Crystal, Space group, System, Theory, Remark, Average electron effective mass [m0], experiment
Ge2N2O, Cmc21, -, vdW-DF-C09, -, 0.32, -
Bi2Se3 (dibismuth triselenide), "Pnma, #62", -, LDA, -, 0.15, "Bi2Se3 (R-3m): electron mass = 0.16 m_e (density-of-states, from transport, extrapolated to band edge)"
Pb2ScNbO6 (PSN), "P4/mmm, #123", -, PBE, doubtful, 0.45, -
YGa2N3, "P-3m1, #164", -, LDA, -, 0.26, -
ordered Hf0.5Zr0.5O2, "Pc, #7", +1.6% uniaxial strain along [010], SCAN, doubtful, 2.01, -
La2ScAlO6, "P4/mmm, #123", at 6 GPa, PBE, -, 0.61, -
rutile-type vanadium difluoride, -, -, PBE, -, 0.57, -
ordered GaP0.375As0.625, "P2, #3", -, PBEsol, -, 0.06, -